DFT results

monoclinic Y4La3S8 (110) (C2/m) (top layer 4 S, then LaY3 and, on the other side, top layer La2Y, then 4 S) was studied in DFT-r2SCAN, where its averaged surface energy E_surf equals 1.14 J/m² and its mean direction-averaged surface stress (tensile positive) equals -0.3 N/m.
Within DFT-r2SCAN, monoclinic RhMg5 (001) (C2/m) (top layer Mg, then Mg and Mg and, on the other side, top layer Mg, then Mg and Rh) is found to have an averaged surface energy E_surf of 0.79 J/m² and a mean direction-averaged surface stress (tensile positive) of 1.1 N/m.
Within DFT-r2SCAN, tetragonal Ti2Na2Sb2O (103) (I4/mmm) (top layer TiO, then Sb and, on the other side, top layer Sb, then Na) is found to have an averaged surface energy E_surf of 0.76 J/m² and a mean direction-averaged surface stress (tensile positive) of 0.1 N/m.
cubic AlIrTiMg (111) (F-43m) (top layer half a plane of Mg, then Al and, on the other side, top layer half a plane of Mg, then Ti) was studied in DFT-r2SCAN, where its averaged surface energy E_surf equals 1.92 J/m² and its mean direction-averaged surface stress (tensile positive) equals 2.9 N/m.
orthorhombic NiYGe (001) (Pnma) (top layer Y, then Y and, on the other side, top layer NiGe, then NiGe) was studied in DFT-r2SCAN, where its averaged surface energy E_surf equals 1.76 J/m² and its mean direction-averaged surface stress (tensile positive) equals 0.4 N/m.
Within DFT-r2SCAN, monoclinic Ti2BaO5 (100) (C2) (top layer O, then Ba and, on the other side, top layer O, then TiO) is found to have an averaged surface energy E_surf of 0.97 J/m², an offset of occupied surface levels above the VB edge of 0.35 eV and a mean direction-averaged surface stress (tensile positive) of 2.1 N/m.
Within r²SCAN+rVV10, the (40-1) surface of Ge2SeS3 (Cm) (ending in S over S and, on the other side, ending in S over Se) is found to have an averaged surface energy E_surf of 0.13 J/m² and a mean direction-averaged surface stress (tensile positive) of 0.0 N/m.
trigonal IrGe4 (10-11) (P3121) (top layer Ge, then 2 Ge and, on the other side, top layer 4 Ge, then Ge) was studied in DFT-r2SCAN, where its averaged surface energy E_surf equals 0.94 J/m² and its mean direction-averaged surface stress (tensile positive) equals 1.3 N/m.
The (011) surface of CaGa2S4 (Fddd) (ending in S over 3 S) was studied in DFT-r2SCAN, where its averaged surface energy E_surf equals 0.46 J/m², its offset of occupied surface levels above the VB edge equals 0.92 eV and its mean direction-averaged surface stress (tensile positive) equals 0.9 N/m.
Within DFT-r2SCAN, rhombohedral RhCaSr3O6 (10-11) (R-3c) (top layer Sr, then O and, on the other side, top layer O, then SrCa) is found to have an averaged surface energy E_surf of 1.24 J/m² and a mean direction-averaged surface stress (tensile positive) of 0.2 N/m.
Within r²SCAN+rVV10, orthorhombic Cd2MgSe3 (132) (Imm2) (top layer Cd2MgSe3, then Cd2MgSe3) is found to have an averaged surface energy E_surf of 0.53 J/m² and a mean direction-averaged surface stress (tensile positive) of 0.2 N/m.
The (010) surface of VW2MnB4 (Pmm2) (ending in VMnB2 over W2B2 and, on the other side, ending in W2B2 over VMnB2) was studied in DFT-r2SCAN, where its averaged surface energy E_surf equals 3.95 J/m² and its mean direction-averaged surface stress (tensile positive) equals 2.4 N/m.
Within r²SCAN+U, rhombohedral FeCoLa2O6 (10-11) (R-3) (top layer half a plane of LaO, then O and Co and, on the other side, top layer half a plane of LaO, then O and Fe) is found to have an averaged surface energy E_surf of 1.57 J/m², an offset of occupied surface levels above the VB edge of 0.24 eV, an empty surface state depth below EC of 0.20 eV and a mean direction-averaged surface stress (tensile positive) of 0.0 N/m.
monoclinic V6O13 (20-1) (C2/m) (top layer VO, then 2 O and, on the other side, top layer O, then O and V) was studied in DFT-r2SCAN, where its averaged surface energy E_surf equals 0.99 J/m² and its mean direction-averaged surface stress (tensile positive) equals 1.2 N/m.
Within r²SCAN+U, the (111) surface of CaCoTe2O8 (Cmmm) (ending in half a plane of CoO2 over O) is found to have an averaged surface energy E_surf of 0.96 J/m², an offset of occupied surface levels above the VB edge of 0.61 eV and a mean direction-averaged surface stress (tensile positive) of 0.1 N/m.
cubic ordered Hf0.25Ti0.75C (210) (Pm-3m) (top layer Ti2C2, then HfTiC2 and, on the other side, top layer HfTiC2, then Ti2C2) was studied in DFT-r2SCAN, where its averaged surface energy E_surf equals 2.71 J/m² and its mean direction-averaged surface stress (tensile positive) equals 0.9 N/m.
The (221) surface of CuBSeS (Cc) (ending in Se over CuB2SeS and, on the other side, ending in CuS over CuB2SeS) was studied in DFT-r2SCAN, where its averaged surface energy E_surf equals 0.40 J/m², its empty surface state depth below EC equals 0.76 eV and its mean direction-averaged surface stress (tensile positive) equals 0.3 N/m.
Within DFT-r2SCAN, rhombohedral Al8ZrC7 (10-11) (R-3m) (top layer C, then Zr and, on the other side, top layer Al, then C, Al, Al, C, Al, C, Al, C, Al and C) is found to have an averaged surface energy E_surf of 2.12 J/m² and a mean direction-averaged surface stress (tensile positive) of 0.4 N/m.
Within DFT-r2SCAN, the (110) surface of La2Ni3 (Cmce) (ending in Ni over LaNi and, on the other side, ending in LaNi over LaNi) is found to have an averaged surface energy E_surf of 1.08 J/m² and a mean direction-averaged surface stress (tensile positive) of 2.0 N/m.
The (100) surface of Ca19In8N7 (Fm-3m) (ending in 5 Ca over In4N and, on the other side, ending in Ca9N5 over 5 Ca) was studied in DFT-r2SCAN, where its averaged surface energy E_surf equals 0.71 J/m² and its mean direction-averaged surface stress (tensile positive) equals 1.1 N/m.
Within DFT-r2SCAN, rhombohedral SnNi2BiO6 (0001) (R3) (top layer Bi, then 3 O and, on the other side, top layer Ni, then 3 O and Sn) is found to have an averaged surface energy E_surf of 0.62 J/m² and a mean direction-averaged surface stress (tensile positive) of 1.8 N/m.
monoclinic ordered AgGaSe1.5S0.5 (110) (C2) (top layer S, then Ga and, on the other side, top layer Ag, then Se) was studied in DFT-r2SCAN, where its averaged surface energy E_surf equals 0.39 J/m² and its mean direction-averaged surface stress (tensile positive) equals -0.1 N/m.
Within DFT-r2SCAN, the (010) surface of YCo2RhSi2 (Imma) (ending in YRh over Si and, on the other side, ending in Si over 2 Co) is found to have an averaged surface energy E_surf of 2.20 J/m² and a mean direction-averaged surface stress (tensile positive) of 1.4 N/m.
monoclinic CuNi3 (100) (C2/m) (top layer NiCu, then 2 Ni and, on the other side, top layer 2 Ni, then NiCu) was studied in DFT-r2SCAN, where its averaged surface energy E_surf equals 1.98 J/m² and its mean direction-averaged surface stress (tensile positive) equals 2.1 N/m.
The (010) surface of RuP3 (P-1) (ending in P over P and Ru and, on the other side, ending in P over RuP) was studied in DFT-r2SCAN, where its averaged surface energy E_surf equals 1.74 J/m² and its mean direction-averaged surface stress (tensile positive) equals 0.3 N/m.
cubic Fe2Nb4N (100) (Fd-3m) (top layer Nb, then 2 Fe and, on the other side, top layer 4 Nb, then Nb) was studied in DFT-r2SCAN, where its averaged surface energy E_surf equals 2.91 J/m² and its mean direction-averaged surface stress (tensile positive) equals 2.5 N/m.
Within DFT-r2SCAN, the (10-11) surface of NbAs (P-6m2) (ending in As over Nb and, on the other side, ending in Nb over As) is found to have an averaged surface energy E_surf of 1.92 J/m² and a mean direction-averaged surface stress (tensile positive) of 2.0 N/m.
The (111) surface of ScFe2 (Fd-3m) (ending in Fe over Sc and, on the other side, ending in Sc over 3 Fe) was studied in DFT-r2SCAN, where its averaged surface energy E_surf equals 2.14 J/m² and its mean direction-averaged surface stress (tensile positive) equals 1.8 N/m.
Within DFT-r2SCAN, orthorhombic In4Ir2Y5 (010) (Pbam) (top layer In, then Y and, on the other side, top layer Y, then In) is found to have an averaged surface energy E_surf of 1.16 J/m² and a mean direction-averaged surface stress (tensile positive) of 0.8 N/m.
Within DFT-r2SCAN, cubic IrMnTiGe (111) (F-43m) (top layer Ti, then Ir and, on the other side, top layer Mn, then Ge) is found to have an averaged surface energy E_surf of 2.58 J/m² and a mean direction-averaged surface stress (tensile positive) of 1.8 N/m.
Within DFT-r2SCAN, tetragonal RhLaC2 (001) (P41) (top layer Rh, then C and, on the other side, top layer La, then C) is found to have an averaged surface energy E_surf of 1.94 J/m² and a mean direction-averaged surface stress (tensile positive) of 0.9 N/m.
Within DFT-r2SCAN, tetragonal Cu3Y2Ca (100) (P4/mmm) (top layer CaY2, then 3 Cu and, on the other side, top layer 3 Cu, then CaY2) is found to have an averaged surface energy E_surf of 1.26 J/m² and a mean direction-averaged surface stress (tensile positive) of 0.5 N/m.